DFT results

DFT-PBE run on BaCoNiO5Sr in Pmmm, orthorhombic finished: average distance from Ba to its 10 nearest neighbors = 2.770 Å